DFT results

formula; symmetry; case; functional; result; experiment
B2 PdAl; Pm-3m; -; DFT-r2SCAN; "density 7.80 g/cm³; energy above competing phases 35 meV/atom; cohesive energy 4.74 eV/atom; states at Fermi level 0.30 per eV per atom"; density 7.812 g/cm³ (cubic, phase stable above 1128 K, X-ray)
BaCu2SnSe4; Ama2; no spin; DFT-r2SCAN; "density 5.44 g/cm³; cohesive energy 3.78 eV/atom"; BaCu2SnSe4 (orthorhombic, Ama2): density 5.501 g/cm³ (X-ray density)
Al1 S3 Si1; P-31m; -; r²SCAN+D4; "density 2.56 g/cm³; energy above competing phases 49 meV/atom"; -
sodium metaniobate; Pnma; -; DFT-r2SCAN; "density 4.58 g/cm³; energy above competing phases 8 meV/atom; cohesive energy 5.94 eV/atom"; NaNbO3 (orthorhombic, Pbcm): density 4.55 g/cm³
Au1 Na2 O2 Rb1; Pnnm; -; DFT-r2SCAN; "density 5.31 g/cm³; energy above competing phases -17 meV/atom; cohesive energy 3.19 eV/atom"; -
RbSeO2F; P21/m; -; DFT-r2SCAN; "density 3.53 g/cm³; energy above competing phases -33 meV/atom; cohesive energy 3.62 eV/atom"; -
Ag5 Cd1 Se4 Tl1; Cm; -; r²SCAN+rVV10; "density 7.69 g/cm³; energy above competing phases 49 meV/atom; cohesive energy 2.99 eV/atom"; -
Li2InPb; P4/mmm; -; DFT-PBEsol; "density 6.90 g/cm³; states at Fermi level 0.35 per eV per atom"; -
beta-cuprous thiocyanate; P6_3mc; -; DFT-r2SCAN; "density 2.98 g/cm³; cohesive energy 4.68 eV/atom"; CuSCN (phase not stated): density 2.85 g/cm³ (288 to 298 K)
lanthanum aluminium oxide; Imma; -; DFT-r2SCAN; "density 6.51 g/cm³; energy above competing phases -70 meV/atom; cohesive energy 6.83 eV/atom"; LaAlO3 (rhombohedral perovskite, R-3c): density 6.51 g/cm³
L12-ordered CuAu3; -; -; DFT-r2SCAN; "density 16.85 g/cm³; energy above competing phases 15 meV/atom; cohesive energy 3.53 eV/atom; states at Fermi level 0.25 per eV per atom"; -
Na2 O6 Pb1 Te1; R-3; -; DFT-r2SCAN; "density 6.42 g/cm³; energy above competing phases 41 meV/atom; cohesive energy 3.78 eV/atom"; -
BaPdSnBi; Cmcm; -; r²SCAN+rVV10; "density 8.18 g/cm³; cohesive energy 3.97 eV/atom; states at Fermi level 0.374 per eV per atom"; -
LiAcTi2O6; R3; -; DFT-r2SCAN; "density 5.94 g/cm³; energy above competing phases 65 meV/atom; cohesive energy 6.45 eV/atom"; -
As1 Ni1 Sc1; F-43m; -; r²SCAN+rVV10; "density 6.16 g/cm³; energy above competing phases 19 meV/atom; cohesive energy 5.15 eV/atom"; -
ordered Ba0.5Ca0.5Nb2O4; P-1; -; DFT-r2SCAN; "density 5.98 g/cm³; energy above competing phases 31 meV/atom; cohesive energy 6.63 eV/atom"; -